First-principles data

Within r²SCAN+rVV10, a (110)-oriented Y2CaSe4 surface (Imma) (film thickness 14.5 Å) is found to have an EA of 3.59 eV.
Within r²SCAN+SOC, gold replacing bismuth in Sc4GeCBi (P2_1/m) (1/4 substitution) (remark: doubtful: it includes the strain energy of another functional's geometry) is found to have a substitution energy of -0.33 eV.
Within mBEEF, the (10-11) surface of Li4BaAs2 (R-3m) (11.4 Å film) is found to have a calculated Eg of 1.60 eV.
Within DFT-PBEsol, niobium replacing vanadium in VBa2S4 (I4/mmm) (1/5 substitution) is found to have a DOS near EF (about ±0.4 eV) of 0.322 states/eV per atom, a spin polarization around the Fermi energy of 62.02 %, a net magnetic moment of the simulation cell (spin only) of 4.034 Bohr magnetons and a maximum spin magnetic moment on a single atom of 0.848 Bohr magnetons.
Within DFT-PBEsol, germanium replacing aluminum in AlIr3V2 (P4/mmm) (1/4 substitution) is found to have a substitution energy of 1.42 eV.
a (10-10)-oriented RhAuO2 surface (P6_3/mmc) (film thickness 10.6 Å) was studied in DFT-HSE06, where its calculated Eg equals 0.95 eV.
Within DFT-r2SCAN, antimony replacing tin in SnPtLa (P31m) (1/9 substitution) is found to have a lattice parameter along the a axis of 7.715 Å, a cell parameter along the c axis of 4.203 Å, a ⟨d⟩ from the doped site to its 12 NNs of 3.264 Å and a relative change in volume per atom of 0.438 %.
Within DFT-PBEsol, a (10-10)-oriented InAg2ScO4 surface (P-3m1) (film thickness 14.0 Å) is found to have a calculated smallest direct gap of 1.111 eV.
a (11-20)-oriented ordered Mg0.25Zn0.75Se0.75Te0.25 surface (P3m1) (film thickness 10.3 Å) was studied in DFT-HSE06, where its ionization potential equals 5.93 eV.
Pd3NiGe4 (Cc) was studied in r²SCAN+rVV10, where its DOS near EF (about ±0.4 eV) equals 0.287 states/eV per atom.
Within r²SCAN+rVV10, ZrTiFe2H2 (C2/m) (remark: doubtful: the cells may be in different spin or electronic states, so their differences needn't come from the stated change) is found to have an atomic volume of 10.2 Å^3/atom.
Within r²SCAN+rVV10, a (001)-oriented Co3FeGe surface (Cmcm) (film thickness 4.0 Å) is found to have a DOS near EF (about ±0.2 eV) of 0.662 states/eV per atom and a maximum spin magnetic moment on a single atom of 3.165 Bohr magnetons.
ordered Mo0.5W0.5Rh2 (P-1) was studied in DFT-r2SCAN, where its mean W–neighbor distance (12 nearest neighbors) equals 2.718 Å.
NiPdV2 (Cmmm) was studied in DFT-PBEsol, where its DOS near EF (about ±0.4 eV) equals 0.955 states/eV per atom, its G_Hill equals 99.56 GPa, its Hill Young's modulus EH equals 260.3 GPa, its Poisson's ratio (Hill) equals 0.307, its longitudinal sound speed in the polycrystalline material equals 6.359 km/s and its polycrystalline transverse sound velocity equals 3.355 km/s.
Within PET-OMat-S (machine-learned potential), a neutral selenium-on-sulfur antisite in ordered BaS0.25Se0.75 (R-3m) (supercell size: 32 atoms, reference: pure elements) is found to have a formation enthalpy of 0.08 eV.
Within HSEsol, gold replacing silver (site 4 of 5) in Al4CuAg5 (Pm) (1/20 substitution) is found to have a DOS near EF (about ±0.4 eV) of 0.227 states/eV per atom.
Y6FeSb2 (P-62m) was studied in DFT (LDA), where its DOS near EF (about ±0.4 eV) equals 1.104 states/eV per atom and its maximum spin magnetic moment on a single atom equals 0.000 Bohr magnetons.
Within DFT-PBEsol, gold replacing zinc (site 2 of 3) in Zn3Cd3Se5Te (P3m1) (1/12 substitution) is found to have a calculated maximum gap around the Fermi energy of 0.376 eV and a calculated energy of the lowest unoccupied state relative to the highest occupied state of 0.000 eV.
Within DFT-PBEsol, ordered Mg0.75Hg0.25Te0.75Se0.25 (R3m) is found to have a heat of formation of -0.71 eV atom⁻¹.
Within optB86b-vdW, rhenium replacing molybdenum (site 6 of 7) in Mo13Nb3 (Amm2) (1/26 substitution) (remark: doubtful: it includes the strain energy of another functional's geometry) is found to have a substitution energy of -0.06 eV.
Within HISS, a (10-10)-oriented AlCu2 surface (P-3m1) (film thickness 7.1 Å) (remark: doubtful: the cells may differ in a second way, such as a distortion that only some of them made, so their differences needn't come from the stated change) is found to have a DOS near EF (about ±0.2 eV) of 0.235 states/eV per atom.
Within DFT-PBEsol, Al4BN4P (Cm) is found to have an atomic volume of 10.7 Å^3/atom.
A neutral Cu-on-Zn antisite (next to 10 Cu and 4 Zn) in Cu4Zn3 (I4/mmm) (35-atom cell) was studied in WC, where its DOS near EF (about ±0.4 eV) equals 0.279 states/eV per atom.
A (110) slab of ScNaCs2H6 (slab thickness of about 9 Å) was studied in optB88-vdW, where its ionization potential equals 5.18 eV.